MgSrBaSb₂ (Cmc2₁) by DFT-r2SCAN (remark: signs depend on the cell's orientation) => NLO coefficient d33 -11.5 pm/V, NLO coefficient d31 -7.60 pm/V, NLO coefficient d32 6.98 pm/V
inverse spinel Fe₂CuO₄ (Imma) by r2SCAN+U and HSE06 => frequency of the most intense IR-active phonon 550 cm⁻¹, intensity of the strongest infrared line 1284 km/mol, total IR intensity 5953 km/mol, maximum polar-mode LO frequency ω_LO 719 cm⁻¹